DFT results

C4HF3N2O in P21/c | HSE06 | calculated least direct gap 4.18 eV | calculated band gap with spin-orbit coupling 4.18 eV
VSnRbBr6 in P312, No. 149 | HSE06 | calculated least direct gap 1.07 eV | calculated band gap with spin-orbit coupling 1.01 eV
RbGeON in Pca2_1, No. 29 | r2SCAN | calculated least direct gap 3.33 eV
Rb2Sb4S7 in P2_1/c, No. 14 | r2SCAN+rVV10 | calculated least direct gap 1.51 eV | calculated band gap with spin-orbit coupling 1.43 eV
C10H10CdCl2N2S2 in C2/c, No. 15 | HSE06 | calculated least direct gap 3.37 eV | calculated band gap with spin-orbit coupling 3.30 eV
Fe2Cs3Cl9 in P-3m1, No. 164 | HSE06 | calculated least direct gap 3.07 eV
UHgTlBr6 in P-31c, No. 163 | r2SCAN+U | calculated least direct gap 0.78 eV | calculated band gap with spin-orbit coupling 0.66 eV
HfCrAgS4 in P2/m, No. 10 | HSE06 | calculated least direct gap 1.79 eV | calculated band gap with spin-orbit coupling 1.72 eV
CoBa2SbO6 in I4/mmm, No. 139 | HSE06 | calculated least direct gap 2.79 eV | calculated band gap with spin-orbit coupling 2.76 eV
PaLaRa2O6 in C2/m, No. 12 | r2SCAN | calculated least direct gap 3.74 eV | calculated band gap with spin-orbit coupling 3.32 eV
LiTcO4·3H2O in P6_3mc, No. 186 | HSE06 | calculated least direct gap 5.08 eV | calculated band gap with spin-orbit coupling 5.05 eV
Bi2Ca2Ra2S in I4/mmm, No. 139 | HSE06 | calculated least direct gap 1.00 eV | calculated band gap with spin-orbit coupling 0.39 eV | calculated least direct gap with spin-orbit coupling 0.39 eV